Simulation summary

HSE06@PBE run on WMoO4, sheet finished: conduction band minimum below the vacuum level = 4.91 eV
DFT-LDA run on BiSb3Te6, sheet finished: conduction band minimum below the vacuum level = 4.74 eV
RPBE run on MoO2, 2D sheet, biaxial in-plane strain ε = +2% finished: conduction band minimum below the vacuum level = 5.93 eV
HSE06 hybrid DFT run on Sb4S3SeTe2, 2D sheet, +4% uniaxial strain along the shortest lattice vector (remark: doubtful) finished: conduction band minimum below the vacuum level = 4.70 eV